DFT results

Ca₂RuPdZn (space group Imm2) by optPBE-vdW -> density of states within about 0.2 eV of the Fermi level 0.582 states/eV per atom